DFT results

## Cr(110) on Al2O3(01−12) (corundum structure)
r2SCAN+rVV10 results
interfacial spacing d: 1.92 angstrom

## film of PtSi(101) on Zr2InN(0001)
r2SCAN+rVV10 results
W_sep: 4.32 J/m^2
shortest interatomic distance across the interface: 2.61 angstrom
Φ(PtSi) − Φ(Zr2InN): 0.469 eV

## RbNdO2(0001)/ZnO(10-10) heterojunction
r2SCAN+rVV10 with HSE06 band edges results
remark: 4f levels left out
VBM of RbNdO2 relative to ZnO: 1.84 eV
CBM of RbNdO2 relative to ZnO: 4.11 eV

## film of Mo on amorphous ZrO2
DFT-r2SCAN results
remark: a learned potential made the glass
metal work function after separation from the dielectric: 4.09 eV
unrelaxed W_sep: 2.83 J/m^2

## Ni4YSi(041) surface in Cmmm, orthorhombic, no spin
DFT-r2SCAN results
surface energy per unit area: 1.99 J/m^2

## Pt(001) on Sr-terminated SrZrO3(010) (orthorhombic perovskite structure)
r2SCAN+rVV10 with HSE06 band edges results
n-SBH: 2.40 eV

## F-43m BN(100) on Pbcn BiVO4(010)
r2SCAN+rVV10 with HSE06 band edges results
VBM of BN relative to BiVO4: 1.59 eV
CBM of BN relative to BiVO4: 3.83 eV

## Bi2Te2S on ZrNCl
r2SCAN+rVV10 with HSE06 band edges results
CBM of Bi2Te2S relative to ZrNCl: -0.369 eV

## HfC/InGaAs2(001)
r2SCAN with HSE06 band edges results
remark: this method failed a lab check: a barrier's change between two contacts on one III–V crystal; this method failed a lab check: a barrier's change between two nitrides or other such compounds on Si or Ge
n-SBH: -0.461 eV
p-SBH: 0.980 eV

## GaFeMn(11-20) surface in P63/mmc, hexagonal
DFT-r2SCAN results
workfunction: 4.66 eV

## film of δ-NbN(100) on CuPN2(101)
r2SCAN+rVV10 results
shortest interatomic distance across the interface: 1.88 angstrom
potential step due to the interface dipole: -1.95 eV

## Pm-3m K3OI(100) on R-3m Bi2Te3(0001)
r2SCAN+rVV10 results
W_sep: 0.593 J/m^2
shortest interatomic distance across the interface: 2.05 angstrom
potential step due to the interface dipole: -1.92 eV

## PtTe2/GaSe vdW heterojunction
HSE06 with r2SCAN's spin-orbit shift results
calculated band gap E_g of GaSe: 2.98 eV
calculated band gap E_g of PtTe2: 0.646 eV

## bcc W(110) contact on Ag2BaSnS4(010)
r2SCAN+rVV10 with HSE06 band edges results
remark: this method failed a lab check: a barrier's change between two metals on one substrate
n-SBH: 0.972 eV
p-SBH: 0.349 eV

## V3B2(100) contact on Sr2In2O5(100)
r2SCAN+rVV10 with HSE06 band edges results
remark: this method failed a lab check: a barrier's change between two metals on one substrate
n-SBH: -0.0107 eV
p-SBH: 2.31 eV

## film of TiAlN2(001) [rock salt (100)] on ScAuSn(110), lattice match 2
r2SCAN+rVV10 results
remark: this method failed a lab check: work of separation
W_sep: 1.77 J/m^2

## In0.0625Al0.625Ga0.3125As/Al0.5625Ga0.4375As on GaAs(001)
HSE06+SOC results
CBM of Al0.5625Ga0.4375As relative to In0.0625Al0.625Ga0.3125As: 0.0553 eV
VBM of In0.0625Al0.625Ga0.3125As relative to Al0.5625Ga0.4375As: -0.00185 eV
calculated band gap E_g of In0.0625Al0.625Ga0.3125As: 1.90 eV
calculated band gap E_g of Al0.5625Ga0.4375As: 1.96 eV

## film of Ag3PS4(100) on cubic GaN(110)
r2SCAN+rVV10 results
W_sep: 0.853 J/m^2
shortest interatomic distance across the interface: 2.15 angstrom
potential step due to the interface dipole: -0.637 eV

## film of TlBr(110) on monoclinic Ga2O3(100)
r2SCAN+rVV10 results
W_sep: 0.514 J/m^2
shortest interatomic distance across the interface: 2.71 angstrom
potential step due to the interface dipole: -0.507 eV

## ordered ZnSe0.75S0.25 in P-43m, cubic
DFT-r2SCAN results
volume per atom: 21.9 Å³/atom

## film of hexagonal CdS(11-20) on SrO2(001)
r2SCAN+rVV10 results
W_sep: 0.378 J/m^2
shortest interatomic distance across the interface: 2.78 angstrom
potential step due to the interface dipole: 0.710 eV

## antiperovskite Sc3InN in Pm-3m
DFT-r2SCAN results
total magnetic moment per atom: 0.00 μB per atom

## film of ZrN(100) on MnTe(10-10)
r2SCAN+rVV10 results
shortest interatomic distance across the interface: 3.05 angstrom
potential step due to the interface dipole: -2.44 eV

## Fm-3m CoSi2(111) on I4/mmm Li2CN2(101)
r2SCAN+rVV10 results
remark: this method failed a lab check: work of separation
W_sep: 0.659 J/m^2

## Im-3m Ta(100) on P41212 TeO2(101)
r2SCAN+rVV10 results
remark: this method failed a lab check: work of separation
W_sep: 4.09 J/m^2

## film of Au(111) on BaAl2O4(0001)
r2SCAN+rVV10 results
remark: this method failed a lab check: work of separation
W_sep: 0.999 J/m^2

## MnAl(001) contact on CoAl2O4(100)
r2SCAN+rVV10 with HSE06 band edges results
remark: this method failed a lab check: a barrier's change between two metals on one substrate
n-SBH: 2.29 eV
p-SBH: 2.80 eV

## film of Al(100) on LiC(011), lattice match 4
r2SCAN+rVV10 results
remark: this method failed a lab check: work of separation
W_sep: 0.461 J/m^2

## Fm-3m Pt(111) on Fm-3m Cs2TeCl6(111)
r2SCAN+rVV10 results
remark: this method failed a lab check: work of separation
W_sep: 0.492 J/m^2

## SnS2(0001)/RbLaO2(0001) heterojunction
r2SCAN+rVV10 with HSE06 band edges results
VBM of SnS2 relative to RbLaO2: -1.29 eV
CBM of SnS2 relative to RbLaO2: -3.76 eV

## In0.0625Al0.1875Ga0.75N/GaN heterojunction on GaN(10−10)
HSE06+SOC results
remark: this method failed a lab check: barrier for holes
VBM of In0.0625Al0.1875Ga0.75N relative to GaN: -0.0660 eV

## film of ScGe(111) on RbLuO2(10-11)
r2SCAN+rVV10 results
remark: this method failed a lab check: work of separation
W_sep: 0.642 J/m^2